DFT results

According to r²SCAN, Co substituting for Si at the tetragonal MoSi2(110)/Ti-terminated TiN(111) coincidence interface (one solute atom per 0.71 nm², matched at 4:9 surface cells, rotated by 0.1°, TiN strained by 0.9% and 0.6%) (remark: not checked against measurements; an idealized interface, with no sites tried inside the TiN; the conductor would break within itself first) has a substitutional-solute segregation energy to the MoSi2 fracture surface from bulk MoSi2 (negative for favorable segregation) of -1.59 eV.